First-principles data

LDA predicts that Sc<sub>3</sub>BiO<sub>4</sub>Se<sub>2</sub> in Amm2, #38 has a hole effective mass m<sub>h</sub>* harmonically averaged over directions of 0.614 m0.